First-principles data

r2SCAN predicts that rhombohedral lanthanum tungsten nitride in R3c has an average electron effective mass of 1.10 m_e.